DFT results

At the rSCAN level, the (010) surface of CrAs2 in Cmc21 (5.7 Å film) shows a maximum local spin moment of 3.278 μB.
According to rSCAN, neutral Al(i) in CuAlGe in F-43m, cubic (24-atom supercell) has an average DOS within approximately ±0.4 eV of the Fermi level of 0.265 states/eV per atom.
At the LDA level, a (11-20) slab of YNi2CuGa4 in R-3m, rhombohedral (d_slab = 6.1 Å) shows an E_vac − EF of 4.53 eV.
At the HSE06+D3 level, Hf2Zr2TiSe10 in Cm, monoclinic shows a V/N of 25.1 Å³ per atom.
According to GGA-PBEsol, Ir(Rh) in RhPd2 in I4/mmm, tetragonal (1 of 9 replaced) has a substitution energy E_sub of 0.12 eV.
According to PET-MAD-S 1.6 (machine-learned potential), CaPt2GaSn in P4/nmm, tetragonal (remark: doubtful: it relaxed to a cell whose proportions differ from the given one's by over 8%) has a V/N of 21.0 Å³ per atom.
According to HSE, In(Zn) (site 1 of 4) in BeZn7Te8 in Amm2, orthorhombic (1 of 14 replaced) has a calculated largest energy gap near the Fermi level of 1.562 eV and a calculated HOMO-LUMO gap of 0.000 eV.
At the GGA-PBEsol level, a (11-20) slab of Sr2Zn2GeSn in P-6m2, hexagonal (d_slab = 8.9 Å) shows a γ_surf of 0.90 J/m2.
According to GGA-PBEsol, a (11-20) film of RuCu (about 8 Å thick) has an average DOS within approximately ±0.2 eV of the Fermi level of 1.312 states/eV per atom.
At the r²SCAN level, a (10-10) slab of TaCrN in P31m, trigonal (d_slab = 4.4 Å) shows a γ_surf of 2.29 J/m2.
According to mBEEF, a (100) slab of Pt7Ga2Sn in I4/mmm, tetragonal (d_slab = 4.0 Å) (remark: doubtful: it includes the strain energy of another functional's geometry) has a γ_surf of 1.63 J/m2.
According to rev-vdW-DF2, a (110) film of TiV2Mo (about 9 Å thick, with Ta for the outermost Ti) has a calculated band gap of 0.00 eV.
According to GGA-PBEsol, a two-dimensional crystal of In2Si2Te5S (remark: doubtful: the cell and its end members may not have kept one structure) has an enthalpy of mixing from the two-dimensional end members InSiTe3 and InSiS3 of the same structure type of 10.62 meV per atom.
At the r²SCAN level, HgZnTe2 in Pna2_1, orthorhombic shows a unit-cell parameter a of 7.723 Å, a b of 8.951 Å and a c-axis lattice parameter of 7.357 Å.
At the PBEsol+DMFT level, neutral v(Pt) (site 2 of 2) in VPt3Te8 in P-3m1, trigonal (36-atom supercell) shows a largest screened d-shell local moment in the paramagnetic phase of 2.429 μB and an instantaneous d-shell moment (maximum over sites) of 2.777 μB.
At the rVV10 level, TiNb2Cu in P4mm, tetragonal shows an average DOS within approximately ±0.4 eV of the Fermi level of 1.036 states/eV per atom.